Computed values

compound, functional, remark, result
amorphous Hf78Y22 oxynitride with 33% N, r2SCAN+rVV10, a learned potential made the glass, "c_v (harmonic, 500 K) 0.320 J/(g K); c_v (harmonic, 600 K) 0.330 J/(g K)"
melt-quenched amorphous Ge20Sb13Te67 (at.%), r2SCAN+rVV10, a learned potential made the glass, "c_v (harmonic, 100 K) 0.177 J/(g K); c_v (harmonic, 150 K) 0.196 J/(g K); c_v (harmonic, 200 K) 0.204 J/(g K); c_v (harmonic, 250 K) 0.208 J/(g K); c_v (harmonic, 300 K) 0.210 J/(g K); c_v (harmonic, 400 K) 0.212 J/(g K)"
melt-quenched amorphous Si0.95Sr0.05O0.093N1.238, r2SCAN+rVV10, a learned potential made the glass, "c_v (harmonic, 100 K) 0.165 J/(g K); c_v (harmonic, 150 K) 0.306 J/(g K); c_v (harmonic, 200 K) 0.438 J/(g K); c_v (harmonic, 250 K) 0.555 J/(g K); c_v (harmonic, 300 K) 0.655 J/(g K); c_v (harmonic, 400 K) 0.804 J/(g K)"
melt-quenched amorphous (Al2O3)0.397(Lu2O3)0.328(HfO2)0.276, r2SCAN+rVV10, a learned potential made the glass, "c_v (harmonic, 500 K) 0.424 J/(g K); c_v (harmonic, 600 K) 0.441 J/(g K)"
melt-quenched amorphous (Ga2O3)0.615(In2O3)0.165(ZnO)0.165(Al2O3)0.055, r2SCAN+rVV10, a learned potential made the glass, "c_v (harmonic, 500 K) 0.554 J/(g K); c_v (harmonic, 600 K) 0.573 J/(g K)"
melt-quenched amorphous (In2O3)0.479(Ga2O3)0.202(SnO2)0.319, r2SCAN+rVV10, a learned potential made the glass, "c_v (harmonic, 100 K) 0.169 J/(g K); c_v (harmonic, 150 K) 0.247 J/(g K); c_v (harmonic, 200 K) 0.308 J/(g K); c_v (harmonic, 250 K) 0.353 J/(g K); c_v (harmonic, 300 K) 0.385 J/(g K); c_v (harmonic, 400 K) 0.426 J/(g K)"
melt-quenched amorphous (TiO2)0.588(Ta2O5)0.176(ZrO2)0.235, r2SCAN+rVV10, a learned potential made the glass, "c_v (harmonic, 100 K) 0.170 J/(g K); c_v (harmonic, 150 K) 0.265 J/(g K); c_v (harmonic, 200 K) 0.340 J/(g K); c_v (harmonic, 250 K) 0.397 J/(g K); c_v (harmonic, 300 K) 0.440 J/(g K); c_v (harmonic, 400 K) 0.495 J/(g K)"
amorphous Sb19Ge12Se69, r2SCAN+rVV10, a learned potential made the glass, "c_v (harmonic, 500 K) 0.284 J/(g K); c_v (harmonic, 600 K) 0.285 J/(g K)"
melt-quenched amorphous Si0.59Sr0.24La0.17O0.945N0.487, r2SCAN+rVV10, a learned potential made the glass, "c_v (harmonic, 100 K) 0.205 J/(g K); c_v (harmonic, 150 K) 0.300 J/(g K); c_v (harmonic, 200 K) 0.377 J/(g K); c_v (harmonic, 250 K) 0.439 J/(g K); c_v (harmonic, 300 K) 0.489 J/(g K); c_v (harmonic, 400 K) 0.562 J/(g K)"
a-Al90Y10 (at.%), r²SCAN, a learned potential made the glass; some cells are partly ordered, "c_v (harmonic, 100 K) 0.383 J/(g K); c_v (harmonic, 150 K) 0.529 J/(g K); c_v (harmonic, 200 K) 0.609 J/(g K); c_v (harmonic, 250 K) 0.654 J/(g K); c_v (harmonic, 300 K) 0.681 J/(g K); c_v (harmonic, 400 K) 0.710 J/(g K)"
melt-quenched amorphous C43Si31H26 (1.889 g/cc), r2SCAN+rVV10, a learned potential made the glass, "c_v (harmonic, 500 K) 1.22 J/(g K); c_v (harmonic, 600 K) 1.32 J/(g K)"
a-Fe60Co24P16 (at.%), r²SCAN, a learned potential made the glass, "c_v (harmonic, 500 K) 0.457 J/(g K); c_v (harmonic, 600 K) 0.462 J/(g K)"
a-Co62B29C9 (at.%), r²SCAN, a learned potential made the glass, "c_v (harmonic, 100 K) 0.215 J/(g K); c_v (harmonic, 150 K) 0.324 J/(g K); c_v (harmonic, 200 K) 0.399 J/(g K); c_v (harmonic, 250 K) 0.452 J/(g K); c_v (harmonic, 300 K) 0.489 J/(g K); c_v (harmonic, 400 K) 0.535 J/(g K)"
amorphous Hf51Ti27Si22 oxide, r2SCAN+rVV10, a learned potential made the glass, "c_v (harmonic, 500 K) 0.454 J/(g K); c_v (harmonic, 600 K) 0.473 J/(g K)"
amorphous Hf41Al39Si20 oxynitride with 45% N, r2SCAN+rVV10, a learned potential made the glass, "c_v (harmonic, 500 K) 0.466 J/(g K); c_v (harmonic, 600 K) 0.489 J/(g K)"
amorphous Ti62Hf24Lu14 oxide, r2SCAN+rVV10, a learned potential made the glass, "c_v (harmonic, 500 K) 0.506 J/(g K); c_v (harmonic, 600 K) 0.525 J/(g K)"
melt-quenched amorphous Si12Se88 (at.%), r2SCAN+rVV10, a learned potential made the glass, "c_v (harmonic, 500 K) 0.333 J/(g K); c_v (harmonic, 600 K) 0.336 J/(g K)"
melt-quenched amorphous Ge50Te20Se30 (at.%), r2SCAN+rVV10, a learned potential made the glass, "c_v (harmonic, 100 K) 0.212 J/(g K); c_v (harmonic, 150 K) 0.249 J/(g K); c_v (harmonic, 200 K) 0.265 J/(g K); c_v (harmonic, 250 K) 0.274 J/(g K); c_v (harmonic, 300 K) 0.279 J/(g K); c_v (harmonic, 400 K) 0.284 J/(g K)"
melt-quenched amorphous Si81H7N7C5 (2.258 g/cc), r2SCAN+rVV10, a learned potential made the glass, "c_v (harmonic, 100 K) 0.285 J/(g K); c_v (harmonic, 150 K) 0.457 J/(g K); c_v (harmonic, 200 K) 0.589 J/(g K); c_v (harmonic, 250 K) 0.684 J/(g K); c_v (harmonic, 300 K) 0.753 J/(g K); c_v (harmonic, 400 K) 0.840 J/(g K)"
melt-quenched amorphous Si0.75Al0.25O0.805N0.714, r2SCAN+rVV10, a learned potential made the glass, "c_v (harmonic, 500 K) 0.972 J/(g K); c_v (harmonic, 600 K) 1.04 J/(g K)"
melt-quenched amorphous (TiO2)0.675(Al2O3)0.205(Nb2O5)0.119, r2SCAN+rVV10, a learned potential made the glass, "c_v (harmonic, 500 K) 0.786 J/(g K); c_v (harmonic, 600 K) 0.820 J/(g K)"
"amorphous Hf-La-Zr-Al-O-N (cation ratio Hf:La:Zr:Al = 49:21:17:13, N/(N+O) = 0.06)", r2SCAN+rVV10, a learned potential made the glass, "c_v (harmonic, 100 K) 0.137 J/(g K); c_v (harmonic, 150 K) 0.204 J/(g K); c_v (harmonic, 200 K) 0.256 J/(g K); c_v (harmonic, 250 K) 0.294 J/(g K); c_v (harmonic, 300 K) 0.322 J/(g K); c_v (harmonic, 400 K) 0.358 J/(g K)"
melt-quenched amorphous C90Si10 (2.062 g/cc), r2SCAN+rVV10, a learned potential made the glass, "c_v (harmonic, 500 K) 1.19 J/(g K); c_v (harmonic, 600 K) 1.33 J/(g K)"
melt-quenched amorphous (ZnO)0.693(Al2O3)0.157(In2O3)0.15, r2SCAN+rVV10, a learned potential made the glass, "c_v (harmonic, 500 K) 0.570 J/(g K); c_v (harmonic, 600 K) 0.589 J/(g K)"
melt-quenched amorphous Si0.66Al0.34O0.915N0.61, r2SCAN+rVV10, a learned potential made the glass, "c_v (harmonic, 100 K) 0.213 J/(g K); c_v (harmonic, 150 K) 0.371 J/(g K); c_v (harmonic, 200 K) 0.512 J/(g K); c_v (harmonic, 250 K) 0.632 J/(g K); c_v (harmonic, 300 K) 0.732 J/(g K); c_v (harmonic, 400 K) 0.881 J/(g K)"
melt-quenched amorphous (La2O3)0.325(TiO2)0.305(ZrO2)0.212(HfO2)0.159, r2SCAN+rVV10, a learned potential made the glass, "c_v (harmonic, 500 K) 0.436 J/(g K); c_v (harmonic, 600 K) 0.448 J/(g K)"
melt-quenched amorphous Ge44Te56 (at.%), r2SCAN+rVV10, a learned potential made the glass, "c_v (harmonic, 500 K) 0.238 J/(g K); c_v (harmonic, 600 K) 0.239 J/(g K)"
amorphous Si56Al44 oxide, r2SCAN+rVV10, a learned potential made the glass, "c_v (harmonic, 500 K) 0.988 J/(g K); c_v (harmonic, 600 K) 1.05 J/(g K)"
a-Ni65Ti35 (at.%), r²SCAN, a learned potential made the glass; some cells are partly ordered, "c_v (harmonic, 500 K) 0.442 J/(g K); c_v (harmonic, 600 K) 0.445 J/(g K)"
melt-quenched amorphous (ZnO)0.883(Al2O3)0.117, r2SCAN+rVV10, a learned potential made the glass, "c_v (harmonic, 500 K) 0.628 J/(g K); c_v (harmonic, 600 K) 0.648 J/(g K)"
melt-quenched amorphous Si36H27B21N16 (2.011 g/cc), r2SCAN+rVV10, a learned potential made the glass, "c_v (harmonic, 500 K) 1.20 J/(g K); c_v (harmonic, 600 K) 1.29 J/(g K)"
amorphous Si64La22Mg8K6 oxide, r2SCAN+rVV10, a learned potential made the glass, "c_v (harmonic, 100 K) 0.230 J/(g K); c_v (harmonic, 150 K) 0.340 J/(g K); c_v (harmonic, 200 K) 0.428 J/(g K); c_v (harmonic, 250 K) 0.499 J/(g K); c_v (harmonic, 300 K) 0.556 J/(g K); c_v (harmonic, 400 K) 0.640 J/(g K)"